1. Hf2ZnN (R-3m): vdW-DF-C09 formation energy per atom -1.22 eV atom⁻¹
2. Hf2AlN3 (Immm): DFT (LDA) (remark: doubtful: it includes the strain energy of another functional's geometry) formation energy per atom -1.84 eV atom⁻¹
3. Ba3CuN2O (P4/mmm): hybrid DFT (HSE06) formation energy per atom -0.87 eV atom⁻¹
4. LiZrRuAs (F-43m): DFT (r2SCAN) formation energy per atom -0.69 eV atom⁻¹
5. SrAuAs (P63/mmc): optB88-vdW formation energy per atom -0.97 eV atom⁻¹
6. LiVOsSn (F-43m): MS-PBEl formation energy per atom -0.23 eV atom⁻¹
7. KNa2Au3SbP (R3m): SOGGA formation energy per atom -0.35 eV atom⁻¹
8. In4P2BiSb (P3m1): DFT (LDA) formation energy per atom -0.05 eV atom⁻¹